formula, symmetry, system, method, result
PbHgTe2, -, "sheet, bilayer, parallel stacking, Te over Hg", LDA (VWN), calculated minimum direct band gap 0.369 eV
ordered Rb0.5K0.5Cl, P4/mmm, superlattice with a 2 + 2 repeat, PET-OMAD-S (machine-learned potential), V/N 27.7 Å³ per atom
BiSbSe2Te, -, "sheet, 2L, θ = 180°, Se atop Se", revPBE+D3(BJ), interlayer binding energy of the bilayer 0.312 J/m^2
SrLaPd4Ge4, Pmmn, superlattice with a 2 + 2 repeat, DFT-PBE, V/N 20.1 Å³ per atom